DFT results

Crystal; Symmetry; System; Theory; Remark; Result
monoclinic hafnium(IV) oxide; P21/c; P substituting for O (P_O), O site with Hf coordination number 4 and average bond distance 2.20 Å, supercell moment 0 μB for charge +5, 1 μB for charge +4, metastable atomic arrangement for charge +5; HISS + one-dimensional multiphonon theory with HSE06 coupling; "it has rearranged away from the named sites; one charge is never the lowest (negative U); an unsure charge correction; the carrier moves to other atoms on the way, and a lower barrier may exist; one vibration describes it poorly; other routes probably dominate; depends on where the coupling is taken; such values missed their lab check badly, and real capture can be far faster"; electron capture cross section by direct multiphonon emission at 300 K for the defect in charge state +5 9.6e-19 cm²
4H-SiC; P63mc; B on Si's site next to a vacancy of Si, on the hexagonal site of Si and the hexagonal site of Si, net spin 3 μB at charge -2 and 2 μB at charge -3, in a metastable form at charge -3; r²SCAN + one-dimensional multiphonon theory with HSE06 coupling; "the spin is unsure; the pair isn't bound at some charges; such values missed their lab check badly, and real capture can be far faster"; electron capture cross section by direct multiphonon emission at 300 K for the defect in charge state -2 1.3e-19 cm²
zinc-blende GeSi; F-43m; Cd substituting for Si (Cd_Si), ordered compound, not a random alloy, M_tot(q = -1) = 1 μB, M_tot(q = -2) = 0 μB; r²SCAN + one-dimensional multiphonon theory with HSE06 coupling; "less sure for a partly filled level; the carrier changes its orbital on the way; other routes probably dominate; such values missed their lab check badly, and real capture can be far faster"; electron capture cross section by direct multiphonon emission at 300 K for the defect in charge state -1 1.2e-20 cm²
wurtzite gallium mononitride; -; Sc–vacancy defect pair (Sc_Ga–V_N), spin state with total moment 0 μB for defect charge +1 and 1 μB for defect charge 0; DD-r²SCAN + one-dimensional multiphonon theory with HSE06 coupling; "from an extrapolated curve; other routes probably dominate; such values missed their lab check badly, and real capture can be far faster"; electron capture cross section by direct multiphonon emission at 300 K for the defect in charge state +1 2.3e-16 cm²
β-Si3N4; P63/m; N on Si's site, net spin 1 μB at charge 0 and 0 μB at charge -1, in a metastable form at charge -1; HISS + one-dimensional multiphonon theory with HSE06 coupling; "from an extrapolated curve; other routes probably dominate; depends on where the coupling is taken; such values missed their lab check badly, and real capture can be far faster"; direct nonradiative multiphonon hole capture cross section at T = 300 K, initial charge state -1 1.6e-21 cm²
β-Ga2O3; C2/m; Pt on Ga's site, on the Ga site with 6 O neighbours at a mean 2.00 Å, net spin 1 μB at charge 0 and 0 μB at charge -1; r²SCAN + one-dimensional multiphonon theory with HSE06 coupling; "one charge would lose its carrier to a band; such values missed their lab check badly, and real capture can be far faster"; electron capture cross section by direct multiphonon emission at 300 K for the defect in charge state 0 1.4e-23 cm²
monoclinic ZrO2; P21/c; Ca on Zr's site, net spin 1 μB at charge -1 and 0 μB at charge -2; DD-r²SCAN + one-dimensional multiphonon theory with HSE06 coupling; "one charge is never the lowest (negative U); the host also self-traps holes; from an extrapolated curve; near or past the s-wave limit, so it only shows fast capture; such values missed their lab check badly, and real capture can be far faster"; direct nonradiative multiphonon hole capture cross section at T = 300 K, initial charge state -2 2.9e-12 cm²
diamond cubic elemental silicon; -; Pt–Na defect pair (Pt_Si–Na_i), spin state with total moment 0 μB for defect charge +1 and 1 μB for defect charge 0; HSE06 + one-dimensional multiphonon theory; "the spin is unsure; the carrier changes its orbital on the way; from an extrapolated curve; other routes probably dominate; such values missed their lab check badly, and real capture can be far faster"; "electron capture cross section by direct multiphonon emission at 300 K for the defect in charge state +1 8.1e-21 cm²; electron capture cross section by direct multiphonon emission at 150 K for the defect in charge state +1 8.6e-23 cm²; electron capture cross section by direct multiphonon emission at 450 K for the defect in charge state +1 1.4e-19 cm²; electron capture coefficient Cn at 300 K by direct multiphonon capture, initial charge state +1 1.7e-13 cm³/s; local Arrhenius activation energy of the electron-capture cross-section σn at about 300 K, trap charge +1 before capture 0.18 eV"
α-aluminum(III) oxide; R-3c; Au in an interstitial position (Au_i), M_tot = 0 μ_B at q = +1, M_tot = 1 μ_B at q = 0, metastable state at q = +1; HSE06 + one-dimensional multiphonon theory; "one charge is never the lowest (negative U); from an extrapolated curve; other routes probably dominate; such values missed their lab check badly, and real capture can be far faster"; "electron capture cross section by direct multiphonon emission at 300 K for the defect in charge state +1 7e-15 cm²; electron capture cross section by direct multiphonon emission at 150 K for the defect in charge state +1 5.2e-15 cm²; electron capture cross section by direct multiphonon emission at 450 K for the defect in charge state +1 1.2e-14 cm²; electron capture coefficient Cn at 300 K by direct multiphonon capture, initial charge state +1 1.3e-07 cm³/s; local Arrhenius activation energy of the electron-capture cross-section σn at about 300 K, trap charge +1 before capture 0.03 eV"
InGaZnO4 (indium gallium zinc oxide); P2/m; Pt substituting for Ga (Pt_Ga), no cation disorder, net spin moment per supercell 0 μB in charge state +1 and 1 μB in charge state 0; HISS + one-dimensional multiphonon theory with HSE06 coupling; "a lower electronic state was found; other routes probably dominate; such values missed their lab check badly, and real capture can be far faster"; electron capture cross section by direct multiphonon emission at 300 K for the defect in charge state +1 1.1e-16 cm²
α-quartz silicon(IV) oxide; -; Sb substituting for Si (Sb_Si), M_tot = 1 μ_B at q = 0, M_tot = 0 μ_B at q = -1, metastable state at q = 0; HSE06 + one-dimensional multiphonon theory; such values missed their lab check badly, and real capture can be far faster; "electron capture cross section by direct multiphonon emission at 300 K for the defect in charge state 0 5.2e-21 cm²; electron capture cross section by direct multiphonon emission at 150 K for the defect in charge state 0 6e-22 cm²; electron capture cross section by direct multiphonon emission at 450 K for the defect in charge state 0 3.8e-20 cm²; electron capture coefficient Cn at 300 K by direct multiphonon capture, initial charge state 0 8.7e-14 cm³/s; local Arrhenius activation energy of the electron-capture cross-section σn at about 300 K, trap charge 0 before capture 0.11 eV"
cubic diindium trioxide; -; Al substituting for In (Al_In), In site with O coordination number 6 and average bond distance 2.19 Å, supercell moment 1 μB for charge +1, 0 μB for charge 0, metastable atomic arrangement for charge 0; r²SCAN + one-dimensional multiphonon theory with HSE06 coupling; "other routes probably dominate; such values missed their lab check badly, and real capture can be far faster"; electron capture cross section by direct multiphonon emission at 300 K for the defect in charge state +1 2.8e-18 cm²
wurtzite zinc monoxide; -; O-site vacancy (V_O), spin state with total moment 1 μB for defect charge +1 and 0 μB for defect charge 0; r²SCAN + one-dimensional multiphonon theory with HSE06 coupling; "one charge is never the lowest (negative U); from an extrapolated curve; other routes probably dominate; such values missed their lab check badly, and real capture can be far faster"; direct nonradiative multiphonon hole capture cross section at T = 300 K, initial charge state 0 1.4e-19 cm²